First-principles data

crystal; case; theory; remark; result
Ru(C2H5)Cp(CO) adsorbed on Ru(0001); -; rev-vdW-DF2; "this method missed its lab check; some starts fell apart, so it may be short-lived"; reaction energy to form it from solid ruthenium and gaseous CH4, H2O and H2 7.08 eV
interstitial oxygen in low-density amorphous InGaZnO4 (4.75 g/cm³); site forming a peroxide in charge state 0, one O bonded to Zn (1.92 Å) and In (2.20 Å), the other to two In (2.14 and 2.31 Å), Fermi level at the CBM, relative to ½O2; DD-PBE0; "a learned potential made the glass; not checked against measurements, and a related check on crystals missed; one site in one model; includes a lasting rearrangement of the glass"; formation energy in charge state 0 0.68 eV
adsorption system SiH2OC(CH3)(CHC(CH3)(O)) on molybdenum (321); -; r2SCAN+rVV10//rev-vdW-DF2; the same calculation in rev-vdW-DF2 missed its lab check; formation energy (gas-phase reference states: CH4, H2O, SiH4, H2) 0.42 eV